Formula; Space group; Theory; Depth of the other spin channel's band edge below the valence band maximum [eV]; Onset of opposite-spin states above the bottom of the conduction band [eV]
KMgCrF₆; P3̄1c; r2SCAN+U; 2.40; 0.86
C₁₈H₂₆N₄NiO₄; P1̄; r2SCAN+rVV10; 0.29; 0.33
YMn₂PaO₈; C2; r2SCAN+U; 0.25; 1.18
KRaEuWO6; F-43m; DFT (r2SCAN); 0.35; 2.28
Na2NpO3; C2/m; r2SCAN+U; 1.88; 0.50
Fr₂AmO₃; Cmc2₁; DFT (r2SCAN); 1.22; 1.61
rhombohedral lacunar spinel GaMo₄Se₈; -; DFT (r2SCAN); 0.08; 0.75
Ce₃BeCrS₇; P6₃; DFT (r2SCAN); 1.21; 0.11
KNaUBr₆; P3̄1c; r2SCAN+U; 0.84; 1.00
Ti2Sn(PO4)3; R-3c; r2SCAN+U; 2.19; 1.18
RbCe₂Br₆; C2/c; r2SCAN+U; 4.39; 0.71
Mn3O4F2; C2/m; r2SCAN+U; 0.04; 1.44
Mn₃OF₅; P1̄; r2SCAN+U; 0.26; 2.44
PdU2S4; Fdd2; DFT (r2SCAN); 0.11; 0.93
CuMoTeO₆; P2₁2₁2; r2SCAN+U+rVV10; 0.21; 0.90
SrYPuO₆; P3̄1c; r2SCAN+U; 0.08; 0.20
linarite (PbCu(SO₄)(OH)₂); -; r2SCAN+U+rVV10; 0.95; 1.50
CrNbVO6; P42nm; r2SCAN+U; 0.75; 0.84
CrSnMoO₆; P4₂nm; r2SCAN+U; 0.82; 0.83
Tl₂PbNpCl₈; P2/m; r2SCAN+U; 0.18; 0.69
Sr₂Mn₂O₅; Ima2; r2SCAN+U; 0.72; 0.13
La₄CoO₈; C2/c; r2SCAN+U; 0.03; 0.18
Sr₂EuI₆; C2/m; r2SCAN+rVV10; 2.53; 0.26
Li5Rh3O8; P-1; DFT (r2SCAN); 0.12; 2.03
Mg2Cr3O8; P-1; r2SCAN+U; 1.20; 1.60
La2PuO6; Immm; r2SCAN+U; 0.22; 1.36
Ce₂HTe₂F; P6̄m2; DFT (r2SCAN); 1.04; 0.34
NaEuGeO₄; Pnma; DFT (r2SCAN); 0.70; 3.21
Zn₂(O₂)(SeO₄)₂; P2₁/c; DFT (r2SCAN); 0.41; 0.32
CuP₃O₉; Cc; DFT (r2SCAN); 0.08; 5.29
KNa2UBr6; R3; r2SCAN+U; 2.44; 0.22
Li₂TlMnCl₆; P1̄; r2SCAN+U+rVV10; 0.62; 2.69